C atom adsorbed on Ru(0001) at a CO precoverage of 5.9 nm⁻² (slab cell with a surface area of 1.02 nm²) was studied in optB88-vdW//rev-vdW-DF2 (remark: the same calculation in rev-vdW-DF2 missed its lab check on clean surfaces), where its formation energy ΔE_f with respect to gaseous CH4 and H2 equals 1.30 eV and its weakening of adsorption relative to the clean surface (positive if weaker) equals 0.15 eV.